{"compound": "(110)-oriented Cu1 Ga1 Y2 surface", "space_group": "P4/mmm", "system": "9.7 Å thick", "method": "r²SCAN+SOC", "average DOS within approximately ±0.2 eV of the Fermi level [states/eV per atom]": 0.691}
{"compound": "Sc1 Zn4 Zr5", "space_group": "P4/mmm", "method": "DFT-PBEsol", "average DOS within approximately ±0.2 eV of the Fermi level [states/eV per atom]": 0.758, "polycrystalline shear modulus in the Voigt-Reuss-Hill approximation [GPa]": 37.80, "VRH-averaged elastic modulus E [GPa]": 101.0, "stiffness matrix element C11 [GPa]": 135.8, "stiffness matrix element C12 [GPa]": 80.26, "stiffness matrix element C13 [GPa]": 93.36}
{"compound": "ZrTe2", "space_group": "C2/m", "system": "(110) surface, 10.7 Å film", "method": "HISS", "remark": "doubtful", "average DOS within approximately ±0.2 eV of the Fermi level [states/eV per atom]": 0.249}
{"compound": "(110)-oriented half-Heusler MgCuSb surface", "system": "8.7 Å thick", "method": "DFT-r2SCAN", "average DOS within approximately ±0.2 eV of the Fermi level [states/eV per atom]": 0.099}
{"compound": "Hf1 N5 V1 Zr3", "space_group": "I4mm", "method": "DFT-HSE06", "remark": "not the ground state", "average DOS within approximately ±0.2 eV of the Fermi level [states/eV per atom]": 0.190, "spin polarisation of the electronic states near the Fermi level [%]": -14.51, "highest spin moment of any atom [μ_B]": 2.116}
{"compound": "Co2 Ga2 Sr1", "system": "thin (100)-oriented layer, ca. 10 Å thick, outermost gallium exchanged for tin", "method": "DFT-PBEsol", "average DOS within approximately ±0.2 eV of the Fermi level [states/eV per atom]": 0.788, "spin polarisation of the electronic states near the Fermi level [%]": -25.97, "highest spin moment of any atom [μ_B]": 1.066}
{"compound": "SrNi2Sb2", "space_group": "P4/nmm", "system": "(100) surface, 6.7 Å film", "method": "DFT (LDA)", "average DOS within approximately ±0.2 eV of the Fermi level [states/eV per atom]": 0.808}
{"compound": "(010)-oriented Al2 Ga1 Rh1 Sc3 Sn2 surface", "space_group": "Amm2", "system": "6.0 Å thick", "method": "rev-vdW-DF2", "remark": "doubtful", "average DOS within approximately ±0.2 eV of the Fermi level [states/eV per atom]": 0.664}
{"compound": "(101̄0)-oriented Ca1 Cu2 Si1 surface", "space_group": "R3̄m", "system": "4.7 Å thick", "method": "DFT-r2SCAN", "average DOS within approximately ±0.2 eV of the Fermi level [states/eV per atom]": 0.517}
{"compound": "Si4C", "space_group": "R-3m", "method": "DFT-PBEsol", "average DOS within approximately ±0.2 eV of the Fermi level [states/eV per atom]": 0.180}
{"compound": "(001)-oriented Ge1 Pt1 Sr1 surface", "space_group": "P2₁3", "system": "9.9 Å thick", "method": "DFT-PBEsol", "average DOS within approximately ±0.2 eV of the Fermi level [states/eV per atom]": 0.537}
{"compound": "Bi1 Ca1 Cu1", "space_group": "F4̄3m", "method": "optB88-vdW", "average DOS within approximately ±0.2 eV of the Fermi level [states/eV per atom]": 0.072}